gaseous Sn(nBu)Cl, name: butylchlorotin
functional: ωB97M-V//ωB97X-D3(BJ)
remark: not checked against measurements
adiabatic electron affinity EA_ad: 1.20 eV

gaseous Sn(SiCl3)Cl2, name: dichloro(trichlorosilyl)tin
functional: ωB97M-V//ωB97X-D3(BJ)
remark: not checked against measurements
adiabatic electron affinity EA_ad: 3.90 eV

gaseous Ni(CO)(CNMe), name: carbonyl(methyl isocyanide)nickel
functional: r2SCAN-D4//ωB97X-D3(BJ)
remark: not checked against measurements
adiabatic electron affinity EA_ad: 0.66 eV
VDE (anion): 1.14 eV

gaseous SiH3(iPr-amd), name: (N,N'-diisopropylacetamidinato)silane
functional: ωB97M-V//ωB97X-D3(BJ)
remark: not checked against measurements; the ion is at best metastable; a dipole-bound anion wouldn't show in this basis
adiabatic electron affinity EA_ad: -0.74 eV